UPd₃Be₂ [P6/mmm]; PBE; ΔHf -0.41 eV per atom
LiSrVO₄ [P2₁/c], compare: mixture; RPBE against the same mixture; E_RPBE(compound) − E_RPBE(competing-phase mixture) -4 meV/atom
NaNiVF6 [R3]; r²SCAN+U; site magnetic moment (max.) 1.76 Bohr magnetons; saturation magnetic polarisation Js 0.00 T; energy by which FM order is favored over the best competing order -3 meV per magnetic atom
V3Mo2O6 [C2/m]; r²SCAN+U; average volume per atom 11.1 Å³ per atom